{"compound": "ordered Hf0.5Zr0.5O2", "space_group": "Pc", "system": "pair made of substitutional Mg on the Hf site and substitutional C on the O site, polar orthorhombic phase, Hf and Zr in alternate (001) planes, charge +1, spin 1/2, on the O site with 2 Hf and 1 Zr at a mean 2.11 Å, about C1 symmetry, nucleus: Zr with 7 O at 2.10 to 2.30 Å, 2.98 Å from the atom with the most spin", "method": "DFT-HSE06", "remark": "this charge is never the stable one; the isotropic part is numerically unsure by about 3 MHz; the isotropic part lacks core polarization", "a_iso(⁹¹Zr) [MHz]": -21.3}